[optB88-vdW//r2SCAN+rVV10] clean W(110) surface, tetrakis(dimethylamido)molybdenum adsorbed on a full inhibitor layer of butanethiol (bound by BuSH → C4H9S* + ½ H2; 6.1 per nm²), simulation cell cross-section 1.48 nm² (remark: not checked against measurements): adsorption energy for molecular (undissociated) adsorption, negative if favourable = -0.62 eV
[optB88-vdW//r2SCAN+rVV10] aminated m-HfO2(001) slab carrying bridge-bonded NH2 (3.8 nm⁻²) and bridge-bonded OH (3.8 nm⁻²), MoO2Cl2 adsorbed on a full inhibitor layer of aniline (bound by aniline + NH2* → C6H6N* + NH3; 3.8 per nm²), simulation cell cross-section 1.06 nm² (remark: not checked against measurements; the slab has a lower form): adsorption energy for molecular (undissociated) adsorption, negative if favourable = -0.64 eV
[ωB97M-V//r2SCAN+rVV10] amorphous SiO2 film surface with an areal OH density of 4.1/nm², (tert-butylimido)tris(dimethylamido)tantalum adsorbed on a full inhibitor layer of (dimethylamino)trimethylsilane (bound by SiMe3(NMe2) + H* → SiC3H9* + C2H7N; 2.8 per nm²), simulation cell cross-section 1.45 nm² (remark: not checked against measurements; one patch of a glass that a learned potential made; the slab has a lower form): adsorption energy for molecular (undissociated) adsorption, negative if favourable = -0.79 eV
[r2SCAN+rVV10] bare TiN(100) surface, trihydrido(trimethylamine)aluminium adsorbed on a full inhibitor layer of butanethiol (bound by BuSH → C4H9S* + ½ H2; 5.6 per nm²), less one molecule per cell,, simulation cell cross-section 1.78 nm² (remark: not checked against measurements; its electronic state is in doubt; the adsorbed precursor has a lower state, perhaps behind a barrier; the reference layer relaxed to a lower form): adsorption energy for molecular (undissociated) adsorption, negative if favourable = -0.36 eV
[rev-vdW-DF2//r2SCAN+rVV10] bare Ru(0001), tricarbonyl(trimethylenemethane)ruthenium adsorbed on a full inhibitor layer of 1,3-diisopropylimidazol-2-ylidene (bound by IiPr → C9H15N2* + ½ H2; 1.9 per nm²), 1.57 nm² cell (remark: not checked against measurements): adsorption energy for molecular (undissociated) adsorption, negative if favourable = -0.38 eV
[optB88-vdW//r2SCAN+rVV10] amorphous Al2O3 with 7.2 OH per nm², MoCl5 adsorbed on a full inhibitor layer of CF3COOH (bound by CF3COOH + OH* → C2O2F3* + H2O; 3.6 per nm²), less one molecule per cell,, 1.11 nm² cell (remark: not checked against measurements; one patch of a glass that a learned potential made; the slab has a lower form): adsorption energy for molecular (undissociated) adsorption, negative if favourable = -1.32 eV
[rev-vdW-DF2//r2SCAN+rVV10] clean Cu(111) surface, bis(cyclopentadienyl)dimethylhafnium adsorbed on a full inhibitor layer of acetic acid (bound by AcOH → C2H3O2* + ½ H2; 6.7 per nm²), less one molecule per cell,, simulation cell cross-section 1.48 nm² (remark: not checked against measurements): adsorption energy for molecular (undissociated) adsorption, negative if favourable = -0.47 eV
[r2SCAN+rVV10] (110)-oriented silicon terminated with one hydrogen per topmost surface atom, bis(cyclopentadienyl)ruthenium adsorbed, simulation cell cross-section 1.25 nm² (remark: not checked against measurements): adsorption energy for molecular (undissociated) adsorption, negative if favourable = -0.42 eV